First-principles data

compound, symmetry, expt., functional, heat of formation [eV atom⁻¹]
intermetallic La₆IrAg₅, Cmmm, -, r2SCAN meta-GGA, -0.4
intermetallic YPt₆Zn, P4/mmm, -, r2SCAN meta-GGA, -0.7
ordered Ag₃In₀.₂Ga₀.₈, P4/mmm, -, r2SCAN meta-GGA, 0.0
Ag₃P₂S₈, P3̄m1, -, r2SCAN+rVV10, -0.1
C₁₀H₁₆CoN₂O₄S₄, P2₁/c, -, r2SCAN+rVV10, -0.2
BaPrAgSe₂S, Cmcm, -, r2SCAN+rVV10, -1.9
ScCuSi (scandium copper silicide), P6̄2m, -, r2SCAN meta-GGA, -0.7
RbLiThSe₃ (rubidium lithium thorium selenide), Cmcm, -, r2SCAN+rVV10, -1.8
VF₅ (vanadium fluoride), P2₁2₁2₁, "VF5 (orthorhombic, Pnma): formation enthalpy -1481 kJ/mol, or -2.558 eV/atom", r2SCAN+rVV10, -2.9
Cs₃ThNp₂Se₆ (cesium thorium neptunium selenide), C2/m, -, r2SCAN+rVV10, -1.8
intermetallic BaAu₂Sn₂, I4/mmm, -, r2SCAN meta-GGA, -0.6
CsTbBeSe3, Cmcm, -, r2SCAN+rVV10, -1.7
intermetallic LaAuIn, Imm2, -, r2SCAN meta-GGA, -0.8
intermetallic TiRh₇, Fm3̄m, -, r2SCAN meta-GGA, -0.4
intermetallic CsK₂Ag₃Bi₂, R3̄m, -, r2SCAN+rVV10, -0.3
intermetallic Ti₃Ga₅, Pmmm, -, r2SCAN meta-GGA, -0.5
SrNbO3, R-3c, -, r2SCAN meta-GGA, -3.1
intermetallic LaMgNi₂Ga₂, P3̄m1, -, r2SCAN meta-GGA, -0.5
GeTaTe4, Cmc21, -, r2SCAN+rVV10, -0.2
Y₄NpS₅ (yttrium neptunium sulfide), I4/mmm, -, r2SCAN meta-GGA, -2.2
C16H28Cu4I4N4O2S2, P-1, -, r2SCAN+rVV10, -0.2
perovskite CdHfO₃, -, -, r2SCAN meta-GGA, -2.8
SrAg2Te2, Pnma, -, r2SCAN+rVV10, -0.8
Cs₃Na₂HgF₉ (cesium sodium mercury fluoride), P3̄m1, -, r2SCAN meta-GGA, -2.4
Ca₃Pt₂Ge₃ (calcium platinum germanide), Cmcm, -, r2SCAN meta-GGA, -0.9
intermetallic In₂Sn, R3̄m, -, r2SCAN meta-GGA, 0.0
Rh5Zn3, Cmmm, -, r2SCAN meta-GGA, -0.2
Rb₄NaNi₃F₁₂ (rubidium sodium nickel fluoride), Im3̄m, -, r2SCAN+U, -2.6
LaZn₄Ge₃ (lanthanum zinc germanide), P4/mmm, -, r2SCAN meta-GGA, -0.3
SrCaI4, P2/m, -, r2SCAN+rVV10, -1.9
LaAg₃Si₂ (lanthanum silver silicide), C2/m, -, r2SCAN meta-GGA, -0.3
Mo₄ZnAlC₂ (molybdenum zinc aluminum carbide), P6̄m2, -, r2SCAN meta-GGA, -0.1